Computed values

Compound, Space group, Case, Functional, Work function [eV], experimental value
SiC (carborundum), P63mc, "(10-12)-oriented surface, C (out of Si2C) termination above Si, C (out of SiC), Si, C (out of SiC2), C (out of SiC), a half layer of Si, Si, SiC, Si, 2 C, C (out of SiC), Si2C, Si, Si, C, 2 C, SiC, 2 Si, Si and C", r2SCAN meta-GGA, 5.0, "SiC (phase not stated): work function = 3.5 eV (effective Richardson value, thermionic emission)"
Y-Mg-Cu compound YMgCu4, F-43m, "(111)-oriented surface, a half layer of Mg termination above Cu", r2SCAN meta-GGA, 3.9, -